{"compound": "SrNbO3", "space_group": "R-3c", "method": "HSE06", "remark": "doubtful: it includes the strain energy of another functional's geometry", "relative energy vs. the I4/mcm polymorph [meV atom⁻¹]": 0.13}